DFT results

compound & symmetry & case & method & result \\
\hline
Cd$_2$SSe & P3m1, no. 156 & neutral Cd vacancy (VCd) (next to 3 S and 1 Se), 36-atom cell, chemical potentials of the pure elements & PET-OMat-S (machine-learned potential) & defect formation energy 3.3 eV \\
InGaS3 & Cc & - & PET-OMAD-S (machine-learned potential) & bulk modulus 25 GPa \\
Cs$_4$RhCuC$_4$(11$\bar{2}$0) surface & P$\bar{3}$m1, no. 164 & 5.6 Å thick layer & LDA & ionization energy 1.0 eV \\
SnSiO$_4$ & P$\bar{4}$2$_1$m, no. 113 & O-site N (NO) (4-fold site), dopant: N, 6.25% & PBEsol & net spin moment of the cell 0.999 μB; largest spin moment on one atom 0.465 μB \\